crystal & space group & functional & ⟨q$_{Bader}$⟩(La) [e] & ⟨q$_{Bader}$⟩(Mg) [e] & ⟨q$_{Bader}$⟩(Si) [e] \\
\hline
La2MgSi2 & P4/mbm & DFT-r2SCAN & 1.29 & 0.84 & -1.71 \\